Calculated properties

Task: estimate the LDA result for ZrTi2B6 (space group R-3m) (lattice parameters set to Ti2GaB6 values).
Answer: D(E) averaged from about 0.2 eV below to about 0.2 eV above EF 0.131 states/eV per atom